{"compound": "NaLiBe2F6", "space_group": "C2/c", "method": "r2SCAN", "electrons per atom (filled shells, F 2p)": 5.7, "band centre from the valence band top (filled shells, F 2p) [eV]": -1.41}
{"compound": "monoclinic Eu2W3O12", "space_group": "C2/c", "method": "r2SCAN", "electrons per atom (filled shells, Eu 5d)": 1.1, "band centre from the valence band top (filled shells, Eu 5d) [eV]": -3.13, "electrons per atom (filled shells, Eu 4f)": 6.1, "band centre from the valence band top (filled shells, Eu 4f) [eV]": -0.86, "electrons per atom (filled shells, W 5d)": 3.1, "band centre from the valence band top (filled shells, W 5d) [eV]": -3.88}
{"compound": "cubic Ca6Ag16N", "space_group": "Im-3m", "method": "r2SCAN", "electrons per atom (filled shells, Ag 4d)": 9.9, "band centre from the Fermi level (filled shells, Ag 4d) [eV]": -4.93, "electrons per atom (filled shells, N 2p)": 4.9, "band centre from the Fermi level (filled shells, N 2p) [eV]": -2.61}
{"compound": "orthorhombic TlSc2PuO8", "space_group": "Cmmm", "method": "r2SCAN", "electrons per atom (filled shells, Tl 6s)": 0.7, "band centre from the valence band top (filled shells, Tl 6s) [eV]": -5.33, "electrons per atom (filled shells, Tl 6p)": 0.6, "band centre from the valence band top (filled shells, Tl 6p) [eV]": -3.13, "electrons per atom (filled shells, Sc 3d)": 1.1, "band centre from the valence band top (filled shells, Sc 3d) [eV]": -2.64}